Simulation summary

We ran binary-encounter-Bethe (BEB) theory on Hartree-Fock orbitals with an ωB97M-V threshold on gaseous GeMe3(dmae) (name: (2-dimethylaminoethoxy)trimethylgermane) (remark: not checked against measurements) and found that its total cross section for ionization by electron impact at 10 eV is 0.283 Å², its total cross section for ionization by electron impact at 12 eV is 0.869 Å², its total cross section for ionization by electron impact at 15 eV is 2.69 Å², its total cross section for ionization by electron impact at 20 eV is 8.27 Å², its total cross section for ionization by electron impact at 30 eV is 16.8 Å² and its total cross section for ionization by electron impact at 50 eV is 24.2 Å².
We ran r²SCAN ΔSCF on r²SCAN+rVV10 geometries on a C atom (in C11H13Hf; bonded to 3 H and Hf, and to 3 Ru of the surface) of reacted HfCp2Me2 (split into C11H13Hf (on Ru) and CH3 (on Ru)) on clean Ru(0001) surface (coverage 0.99 per nm²) (remark: its lab check passed, but had no case like this; other products may be lower) and found that its carbon 1s electron binding energy below the Fermi level after calibration against a single experimental peak is 284.91 eV.
We ran HISS + one-dimensional multiphonon theory with HSE06 coupling on the oxygen self-interstitial (O(i)) in monoclinic HfO2 (space group P21/c) (net spin 1 μB at charge +1 and 0 μB at charge 0) (remark: one vibration describes it poorly; the host also self-traps holes; near or past the s-wave limit, so it only shows fast capture; such values missed their lab check badly, and real capture can be far faster) and found that its direct multiphonon hole capture cross-section at 300 K, charge state 0 is 1.3e-14 cm².
We ran transition-state theory on HSE06-D3(BJ)//r²SCAN+rVV10 on Mo(CO)6 adsorbed on a full inhibitor layer of hexafluoroacetylacetone (enol) (bound by Hhfac + NH2* → C5HO2F6* + NH3; 1.7 per nm²) on a-Si3N4 surface bearing 4.3 NH2 groups and 4.3 NH groups per nm² (1.16 nm² cell, gas at 10 Pa) (remark: not checked against measurements; one patch of a glass that a learned potential made; the slab has a lower form; with estimated vibrations) and found that its log10(equilibrium coverage) of the molecularly adsorbed species at 250 °C, as a fraction of sites and with reactions neglected is -9.4.
When gaseous Ru(acac)(CO) (name: (acetylacetonato)(carbonyl)ruthenium) is calculated with ωB97M-V//ωB97X-D3(BJ), the spin multiplicity of the ground state is 2.
When B2 RuAl (space group Pm-3m) is calculated with r²SCAN + Boltzmann transport with electron-phonon scattering (remark: this method missed its lab check on Hall coefficients for a constant mean free path), the low-field ordinary Hall constant at 295 K (positive if hole-like) is 1.34 ×10⁻¹⁰ m³/C and the Hall mobility limited by electron-phonon scattering at T = 295 K is 20 cm²/(V s).
When the reaction [C4H12NSi]* + Ru(chd)(CO)3 → [C4H12NSi]Ru(chd)(CO)2* + CO (Ru(chd)(CO)3 = tricarbonyl(1,3-cyclohexadiene)ruthenium) at a full inhibitor layer of bis(dimethylamino)dimethylsilane (bound by SiMe2(NMe2)2 + H* → SiC4H12N* + C2H7N; 2.1 per nm²) on OH-terminated amorphous SiO2 (4.1 OH nm⁻²) (1.45 nm² cell) is calculated with optB88-vdW//r²SCAN+rVV10 (remark: not checked against measurements; one patch of a glass that a learned potential made; the separated products may be too high; the slab has a lower form), the net reaction energy with reactants and products at infinite separation is 0.58 eV.
We ran B2GP-PLYP-D3(BJ)//ωB97X-D3(BJ) on the gas-phase dissociative ionization e⁻ + SnCl4(thf) → SnCl3(thf)⁺ + Cl + 2 e⁻ (thf: tetrahydrofuran) (remark: not checked against measurements) and found that its thermodynamic threshold (T = 0 K) is 10.10 eV.
When the aqueous conversion of [CdCl3(H2O)3]⁻ (distorted octahedral, singlet) to [CdCl3(H2O)]⁻ (tetrahedral, singlet) (balanced by liquid water) is calculated with r²SCAN-D4/SMD//B3LYP-D4 with no outer waters (remark: not checked against measurements), the ΔG° at 25 °C is -18.7 kJ/mol.
We ran r²SCAN+rVV10 on aniline adsorbed on Si(100)-(2×1), with one NH2 and one H on each dimer, and every NH2 on the same side of the row (coverage 0.85 per nm², intact) and found that its shortest H···N hydrogen-bond distance in N-H···N, adsorbate as donor is 2.32 Å and its largest Δd(C-N) on adsorption is -0.011 Å.
When tricarbonyl(2,3-dimethylbutadiene)ruthenium adsorbed on TiN(111), with a full layer of O in the places of the next N, and H on one O in three (coverage 1.08 per nm², intact) is calculated with r²SCAN+rVV10 (remark: an idealized termination), the sum of the net atomic Bader charges over the adsorbate is 0.03 e and the ΔΦ_ads is 0.77 eV.
When a Hf atom (in H2HfO2; bonded to 2 O, and to 3 O of the surface) of the adsorbed product of the step O-H* + O-Hf(OH)3* → (O)2Hf(OH)2* + H2O (earlier: HfCl4 binds at O-H and loses Cl as HCl, then H2O replaces the grafted group's Cl with OH, releasing HCl (three times)) on α-Al2O3 (0001) (hydroxylated, bridging OH: 15.3 nm⁻²) (coverage 0.73 per nm²) is calculated with r²SCAN ΔSCF on r²SCAN+rVV10 geometries (remark: its lab check passed, but had no case like this; its calibration, in a metal, may not carry over; the product may have lower forms; less sure for a transition metal in a compound), the Hf 4f7/2 XPS peak position on a binding-energy scale zeroed at the adsorbate-free surface's vacuum level and calibrated with one measured line is 20.16 eV.
We ran r²SCAN+rVV10 on NH_Se defect in free-standing single-layer 2H-WSe2 (remark: a lower bound, as the guest's own compounds aren't counted; not checked against measurements) and found that its formation energy for q = 0, W-rich, with μ_N set by N2 gas and μ_H by H2 gas is -1.14 eV and its formation energy for q = 0, Se-rich, with μ_N set by N2 gas and μ_H by H2 gas is -0.33 eV.
When the reaction Ir(EtCp)(chd)* → Ir(cyclo[C(CHCH3)CHCHCHCH])(chd)* + H* on Ir(211) precovered with 7.7 O per nm² (1.82 nm² cell, chd: 1,3-cyclohexadiene) is calculated with optB88-vdW//rev-vdW-DF2 (remark: the same calculation in rev-vdW-DF2 missed its lab check on clean surfaces' barriers; DFT didn't follow the whole path; it binds differently on the clean surface; the clean surface's value is doubtful), the change in apparent activation energy relative to the clean surface, both measured from the gas phase is 3.31 eV.
When an O atom (neighbours Zn at 2.00 Å (which has 4 O), Zn at 2.04 Å (5 O), In at 2.10 Å (4 O), In at 2.24 Å (6 O); H at 2.29 Å; 2.29 Å from the defect) at an O vacancy holding two H (charge +1; as two H on metals; the missing O was bonded to 2 In and 2 Zn; nearest metals Zn at 1.9 Å, In at 2.1 Å, In at 2.3 Å, Zn at 3.0 Å and Zn at 3.4 Å) in amorphous indium-zinc oxide (1:2 In:Zn) is calculated with LAK on r²SCAN geometries (remark: a learned potential made the glass; this form is never the stable one in HSE06), the one-third of the trace of the ¹⁷O hyperfine tensor is -43.7 MHz, the smallest-magnitude principal component of the oxygen-17 hyperfine interaction is -24.5 MHz, the ¹⁷O hyperfine tensor eigenvalue of second-largest magnitude is -25.0 MHz and the largest-magnitude principal component of the oxygen-17 hyperfine interaction is -81.5 MHz.
When an isolated neutral N–Sr atom pair (lowest electronic state found, head-on collision, by centre-of-mass energy) is calculated with scalar-relativistic MP2 (remark: not checked against measurements), the minimum approach distance at an energy of 3000 eV is 0.2634 Å.
We ran RPBE//rev-vdW-DF2 on Al(CH3)2F(ads) → Al(CH3)F(ads) + CH3(ads) on mixed-terminated (Al/Ir) IrAl(110) and found that its reaction barrier measured from the adsorbed reactant is 0.27 eV and its E_TS − E(gas-phase reactant) is -0.82 eV.
When the gas-phase dissociative electron attachment e⁻ + Ru(allyl)Br(CO)3 → Ru(allyl)(CO)3 + Br⁻ is calculated with ωB97M-V//ωB97X-D3(BJ) (remark: not checked against measurements), the thermodynamic threshold (T = 0 K) is -0.27 eV.
We ran LDA on r²SCAN geometries on 1/2[1-10](111) slip in GaAs (space group F-43m) (in the shuffle set, with 10×10²⁰ free holes per cm³) (remark: not checked against measurements) and found that its unstable stacking energy, atoms relaxed only perpendicular to the fault plane is 1164 mJ/m².
We ran LAK on r²SCAN geometries on a Zn atom (bonded to 3 O and 1 H; to 4 O without the defect; 1.73 Å from the defect) at interstitial H (charge -1; as H on metal; nearest metals Zn at 1.6 Å, Zn at 1.7 Å, Zn at 2.6 Å, Zn at 2.6 Å and Zn at 2.8 Å) in amorphous indium-zinc oxide (1:3 In:Zn) (remark: such values missed their lab check; a learned potential made the glass; usually not the lowest form at this charge; includes a lasting rearrangement of the glass) and found that its ⁶⁷Zn quadrupole coupling constant (C_Q) is 20.1 MHz.
We ran ωB97M-V//ωB97X-D3(BJ) on the gas-phase dissociative electron attachment e⁻ + InMe2(OMe) → InMe(OMe) + CH3⁻ (remark: not checked against measurements) and found that its thermodynamic threshold (T = 0 K) is 2.62 eV.
We ran r²SCAN on a free-standing (111) slab, 0.69 nm thick, of Al (space group Fm-3m) (3 atomic layers, with 7.3 F atoms/nm² adsorbed in an ordered layer on the top face) (remark: partly reconstructed from the ideal cut) and found that its adsorbate height h_F measured from the film's topmost atom is 1.24 Å and its d_min(F_ads–Al) is 1.87 Å.
We ran r²SCAN + Landauer transport on the asymmetric 48.9° grain boundary (1 -4 0)/(-10 -2 7) (Σ51) in fcc Cu (remark: this method missed its lab check) and found that its RA is 0.196 fΩ m², its mean probability of electron backscattering into the (1 -4 0) grain for incidence from that grain is 17.5 %, its mean probability of electron backscattering into the (-10 -2 7) grain for incidence from that grain is 19.2 % and its Landauer G/A is 0.9372 ×10¹⁵ S/m².
We ran ωB97M-V//ωB97X-D3(BJ) on the gas-phase ion-pair formation e⁻ + Zn(NiPr2) → Zn⁺ + NiPr2⁻ + e⁻ (remark: not checked against measurements) and found that its thermodynamic threshold (T = 0 K) is 9.14 eV.
We ran rev-vdW-DF2 on CH2C(CH2)NC(ads) → CH2CCH2(ads) + CN(ads) on mixed-terminated (Ni/Si) NiSi(111) (remark: this method missed its lab check) and found that its reaction barrier measured from the adsorbed reactant is 0.86 eV.
When the reaction Mo(C6H6)* → Mo(cyclo[CCHCHCHCHCH])* + H* on Si-terminated Mo3Si(110) is calculated with optB88-vdW//rev-vdW-DF2 (remark: the same calculation in rev-vdW-DF2 missed its lab check), the reaction barrier measured from the adsorbed reactant is 1.75 eV.
We ran harmonic transition-state theory on RPBE//rev-vdW-DF2 on the dissociation of adsorbed COH into adsorbed CO and H on W(110) and found that its log10 of the forward rate constant in s⁻¹ at 200 °C is 3.2, its log10 of the forward rate constant in s⁻¹ at 300 °C is 4.9, its log10 of the forward rate constant in s⁻¹ at 400 °C is 6.1 and its log10 of the reverse rate constant in s⁻¹ at 300 °C, per site at unit coverages is -1.5.
When the [1-100]-tilt symmetric grain boundary on (22-41) in hcp-Zr is calculated with r²SCAN + Landauer transport (remark: this method missed its lab check; may depend on the cell's size), the RA is 2.49 fΩ m², the mean electron reflection probability is 55.0 % and the Landauer G/A is 0.2206 ×10¹⁵ S/m².
We ran HSE06 on r²SCAN geometries on an O atom (bonded to 1 In, 1 Ga and 1 Zn at 1.84 to 2.15 Å) in amorphous In-Ga-Zn oxide (In:Ga:Zn = 5:1:6) (defect-free, quenched sample 1) (remark: such values missed their lab check; a learned potential made the glass) and found that its electric quadrupole coupling constant C_Q of the O-17 nucleus is 5.34 MHz.
When D019 MgCd3 (space group P63/mmc) (r2SCAN structure) is calculated with r²SCAN, the (ρ₀λ)_a, constant mean free path is 13.0 ×10⁻¹⁶ Ω m², the ρλ along the c axis at constant λ is 12.3 ×10⁻¹⁶ Ω m² and the resistivity scaling figure of merit ρλ (constant-λ approximation, from orientation-averaged σ) is 12.8 ×10⁻¹⁶ Ω m².
When Sr and Ti co-doped wurtzite AlN (25% and 25% of cation sites, respectively) (stress-free, one quasi-random Al24Sr12Ti12N48 cell, single domain) is calculated with LDA (remark: not checked against measurements), the stiffness matrix element C11 is 223 GPa, the stiffness matrix element C12 is 126 GPa, the stiffness matrix element C13 is 100 GPa, the stiffness matrix element C33 is 180 GPa and the stiffness matrix element C44 is 67 GPa.
When Th at the coincidence interface of Ir(111) with Si-terminated 3C-SiC(111) (one solute atom per 0.77 nm², matched at 4:3 surface cells, rotated by 30°, SiC strained by 1.9% and 1.9%) is calculated with RPBE (remark: the same calculation in r2SCAN missed its lab check; an idealized interface, with no sites tried inside the SiC; the conductor would break within itself first; includes a transfer of charge that parted faces wouldn't have), the Δ(2γ_int) per solute atom in the Rice-Wang model, solute on the SiC fracture surface (negative = embrittling) is 0.34 eV.